Within r2SCAN+rVV10, a wurtzite Al0.67Sc0.33N(0001) film sandwiched between two Ir(110) electrodes under short-circuit boundary conditions (8 cation planes thick, ordered alloy with zigzag chains of the rarer cation, fcc Ir strained to fit the film, abrupt single-domain model, at the interface that the polarization points toward) (remark: not checked against measurements) is found to have an areal density of contacts from the film's Sc to the electrode's Ir of 14.5 per nm², a shortest length of contacts from the film's Sc to the electrode's Ir of 2.58 Å and a mean length of contacts from the film's Sc to the electrode's Ir of 3.01 Å.